Crystal & Case & Functional & Remark & Activation energy for reaction out of the adsorbed state from the Arrhenius equation at 250 °C [eV] & Common logarithm of the forward reaction rate coefficient (per second, from the adsorbed state) at 250 °C & log10 k$_r$ (reverse reaction, k$_r$ in s⁻¹) at 250 °C & lg(r$_f$ / s⁻¹) per site, reverse reaction excluded, T = 250 °C \\
\hline
dehydrated amorphous SiO$_2$ with 1.4 free OH groups per nm² and strained, exposed Si atoms & reaction BuSH → SBu* + H* (by S-H scission, opening one of the surface's Si-O bonds; BuSH = butanethiol), 1.45 nm² supercell, gas pressure 10 Pa & transition-state theory on optB88-vdW//r²SCAN+rVV10 & r2SCAN+rVV10 missed its lab check on sticking probabilities; one patch of a glass that a learned potential made; the slab has a lower form & 0.41 & 9.0 & 2.3 & 4.4 \\